Simulation summary

crystal  space group  case  theory  remark  result
β-Si$_{3}$N$_{4}$  -  Hf$_{Si}$, charge -1, spin 1/2, about Cs symmetry, nucleus: Hf with 5 N at 2.00 to 2.72 Å, part of the defect and with the most spin  PBEsol on HSE06 geometries  -  integrated spin magnetization in the atom's Voronoi volume 0.340 electrons
diamond cubic Si  -  Fe$_{i}$, charge +1, spin 3/2, about C3v symmetry, nucleus: Fe with 10 Si at 2.42 to 2.80 Å, part of the defect and with the most spin  DFT-HSE06  -  integrated spin magnetization in the atom's Voronoi volume 2.766 electrons; s-orbital spin population in the atom's PAW sphere 0.016 electrons; local p-channel spin population (PAW-sphere projection) 0.016 electrons; d contribution to the site's PAW-sphere spin magnetisation 2.699 electrons
alpha-quartz SiO2  P3221  Sn on Si's site, charge -1, spin 1/2, about C1 symmetry, nucleus: Si with 4 O at 1.57 to 1.63 Å, 3.37 Å from the atom with the most spin  r2SCAN on HSE06 geometries  a lower, rearranged state exists  integrated spin magnetization in the atom's Voronoi volume 0.003 electrons
C  Fd-3m  Cu on C's site, charge -2, spin 1/2, about Cs symmetry, nucleus: C with 4 C at 1.53 to 1.55 Å, 3.87 Å from the atom with the most spin, mean of 2 alike  r2SCAN on HSE06 geometries  -  integrated spin magnetization in the atom's Voronoi volume 0.014 electrons
rutile SnO2  P42/mnm  Al on Sn's site, charge +1, spin 1, about C1 symmetry, nucleus: Sn with 6 O at 2.06 to 2.11 Å, 3.64 Å from the atom with the most spin, mean of 2 alike  r2SCAN on HSE06 geometries  -  integrated spin magnetization in the atom's Voronoi volume -0.001 electrons
Si$_{2}$N$_{2}$O  Cmc2$_{1}$  N$_{O}$, charge 0, spin 1/2, about Cs symmetry, nucleus: Si with 4 N at 1.70 to 1.72 Å, 1.7 Å from the atom with the most spin, mean of 2 alike  PBEsol on HSE06 geometries  -  integrated spin magnetization in the atom's Voronoi volume 0.002 electrons
monoclinic HfO$_{2}$  -  Co$_{Hf}$, charge +2, spin 3/2, about C1 symmetry, nucleus: Co with 6 O at 1.84 to 1.97 Å, part of the defect and with the most spin  r2SCAN on HSE06 geometries  a lower, rearranged state exists; the ground state is unsure  integrated spin magnetization in the atom's Voronoi volume 0.975 electrons
4H-SiC  -  Cu$_{Si}$, 4H polytype, charge -2, spin 1/2, on the hexagonal site of Si, about Cs symmetry, nucleus: Si with 4 C at 1.81 to 1.91 Å, 3.06 Å from the atom with the most spin, mean of 2 alike  DFT-HSE06  -  integrated spin magnetization in the atom's Voronoi volume 0.004 electrons; s-orbital spin population in the atom's PAW sphere 0.001 electrons; local p-channel spin population (PAW-sphere projection) 0.002 electrons; d contribution to the site's PAW-sphere spin magnetisation 0.001 electrons
B4 ZnO  -  nearest-neighbor Sn$_{Zn}$–V$_{Zn}$ pair, charge +2, spin 1, about Cs symmetry, nucleus: Sn with 5 O at 1.93 to 2.33 Å, part of the defect, 4.42 Å from the atom with the most spin  DD-PBE0 on HSE06 geometries  -  integrated spin magnetization in the atom's Voronoi volume 0.000 electrons
hexagonal La2O3  P-3m1  N on O's site next to a vacancy of La, charge +1, spin 1/2, on the O site with 4 La at a mean 2.39 Å, about C1 symmetry, nucleus: La with 7 O at 2.35 to 2.61 Å and 1 N at 2.96 Å, 2.96 Å from the atom with the most spin  r2SCAN on HSE06 geometries  -  integrated spin magnetization in the atom's Voronoi volume 0.005 electrons
monoclinic ZrO$_{2}$  -  nearest-neighbor C$_{O}$–V$_{O}$ pair, charge -1, spin 1/2, on the O site with 4 Zr at a mean 2.21 Å and the O site with 3 Zr at a mean 2.09 Å, about C1 symmetry, nucleus: Zr with 5 O at 2.11 to 2.20 Å and 1 C at 2.12 Å, 4.15 Å from the atom with the most spin  PBEsol on HSE06 geometries  -  integrated spin magnetization in the atom's Voronoi volume 0.160 electrons
zinc-blende GaP  F-43m  interstitial Ga, charge +2, spin 1/2, about Td symmetry, nucleus: Ga with 4 P at 2.34 to 2.45 Å, 4.86 Å from the atom with the most spin, mean of 4 alike  DD-PBE0 on HSE06 geometries  -  integrated spin magnetization in the atom's Voronoi volume 0.052 electrons
diamond-cubic Ge  Fd$\bar{3}$m  V$_{Ge}$, at the measured lattice, charge -1, spin 1/2, about Cs symmetry, nucleus: Ge with 4 Ge at 2.45 to 2.47 Å, 4.2 Å from the atom with the most spin, mean of 2 alike  DD-PBE0 on HSE06 geometries  probably depends on the cell's size; sensitive to the k-mesh  integrated spin magnetization in the atom's Voronoi volume 0.033 electrons
InGaZnO$_{4}$  P2/m  nearest-neighbor F$_{i}$–F$_{i}$ pair, Ga and Zn ordered in rows, charge -1, spin 1/2, about Cs symmetry, nucleus: F with 1 Ga at 1.89 Å and 1 Zn at 1.99 Å, part of the defect, 2.61 Å from the atom with the most spin, mean of 2 alike  r2SCAN on HSE06 geometries  this charge is never the stable one  integrated spin magnetization in the atom's Voronoi volume 0.003 electrons